Simulation summary

We ran HSE06 on r²SCAN+rVV10 geometries on a 4-layer stack of H-MoTe2 in AbA BcB CaC AcA stacking (stacking listed bottom to top, anions in uppercase) (remark: not checked against measurements) and found that its layer 1 contribution to the CBM (layers counted from the bottom) is 25 %, its layer 2 contribution to the CBM (layers counted from the bottom) is 38 %, its layer 3 contribution to the CBM (layers counted from the bottom) is 26 % and its layer 4 contribution to the CBM (layers counted from the bottom) is 11 %.
When a 4-layer stack of BN in Ab Ba Ac Ca stacking (stacking listed bottom to top, anions in uppercase) is calculated with HSE06 on r²SCAN+rVV10 geometries (remark: not checked against measurements), the layer 1 contribution to the CBM (layers counted from the bottom) is 6 %, the layer 2 contribution to the CBM (layers counted from the bottom) is 25 %, the layer 3 contribution to the CBM (layers counted from the bottom) is 43 % and the layer 4 contribution to the CBM (layers counted from the bottom) is 26 %.
When a 4-layer stack of InSe in AbbA BccB CbbC AccA stacking (stacking listed bottom to top, anions in uppercase) is calculated with HSE06 on r²SCAN+rVV10 geometries (remark: not checked against measurements), the layer 1 contribution to the CBM (layers counted from the bottom) is 19 %, the layer 2 contribution to the CBM (layers counted from the bottom) is 31 %, the layer 3 contribution to the CBM (layers counted from the bottom) is 31 % and the layer 4 contribution to the CBM (layers counted from the bottom) is 19 %.